Computed values

formula & case & theory & remark & result \\
\hline
a-Al2HfO5 & Cd on the Hf site (Cd_Hf), averaged over sites, E_F − E_v = 0, μ(Cd) = E(hcp Cd) and μ(Hf) = E(hcp Hf) per atom & DFT (r2SCAN) & the same calculation in HSE06 failed its lab check; a learned potential made the glass & E_form for charge state 0 9.41 eV; E_form for charge state -1 10.67 eV; E_form for charge state -2 11.35 eV \\
amorphous Al55Ti30Y15 oxide & - & r2SCAN+rVV10 & a learned potential made the glass & dielectric constant (electronic part) 3.76; total static dielectric constant 15.0 \\
amorphous bismuth lead aluminum oxide (Pb/(Bi+Pb+Al) = 0.28, Al/(Bi+Pb+Al) = 0.19) & - & r2SCAN+rVV10 & a learned potential made the glass & harmonic c_V at 100 K 0.136 J/g·K; harmonic c_V at 150 K 0.178 J/g·K; harmonic c_V at 200 K 0.209 J/g·K; harmonic c_V at 250 K 0.231 J/g·K; harmonic c_V at room temperature 0.246 J/g·K; harmonic c_V at 400 K 0.266 J/g·K \\
amorphous aluminum phosphorus silicon oxide (P/(Al+P+Si) = 0.25, Si/(Al+P+Si) = 0.14) & - & r2SCAN+rVV10 & a learned potential made the glass; this method failed its lab check; its conductivities tend to be low & k_AF (T = 600 K) 1.20 W/(m·K) \\
amorphous Hf59Si23Y18 oxide & - & r2SCAN+rVV10 & a learned potential made the glass; this method failed its lab check; its conductivities tend to be low & k_AF (T = 600 K) 0.855 W/(m·K) \\
a-SiAlBON (26.4 at.% Si, 10.2 at.% Al, 4.1 at.% B, 29.7 at.% O and 29.7 at.% N) & - & r2SCAN+rVV10 & a learned potential made the glass & density ρ 2.819 g/cm³; E 161.668 GPa; average cation CN 3.976; average distance between bonded atoms 1.717 Å; energy of formation from the elements -1.953 eV atom⁻¹ \\
amorphous tantalum barium lanthanum silicon oxide (Ba/(Ta+Ba+La+Si) = 0.2, La/(Ta+Ba+La+Si) = 0.1, Si/(Ta+Ba+La+Si) = 0.1) & - & r2SCAN+rVV10 & a learned potential made the glass & minimum thermal conductivity κ_min at room temperature from the Cahill model 0.69 W/(m·K); κ_min (Cahill-Pohl, high-T limit) 0.74 W/(m·K); v_L 3.91 km s⁻¹; transverse sound velocity 2.05 km s⁻¹ \\
amorphous lanthanum magnesium silicon oxide (Mg/(La+Mg+Si) = 0.29, Si/(La+Mg+Si) = 0.07) & - & r2SCAN+rVV10 & a learned potential made the glass & dielectric constant (electronic part) 3.93; total static dielectric constant 22.7 \\